First-principles data

PET-MAD-S 1.6 (machine-learned potential) gives Zr2NbB4 (Immm) a formation energy of -0.85 eV per atom.
DFT (LDA) gives β-O a largest spin moment on one atom of 1.000 μB and an energy relative to the C2/m structure of 6.37 meV/atom.
hybrid DFT (HSE06) gives InAl2As3 (Cm) (Imm2 order) an onset of strong absorption (10 per μm) of 3.041 eV, a reflectance at 589 nm of 28.39 %, a refractive index at 589 nm of 3.280, an extinction coefficient at 589 nm of 0.027, a refractive index at 193 nm of 1.851 and an extinction coefficient at 193 nm of 2.801.
hybrid DFT (HSE06) predicts that Ga3ZnAu2 (Pn-3m) (remark: doubtful) has a density of states within about 0.4 eV of the Fermi level of 0.307 states/eV per atom.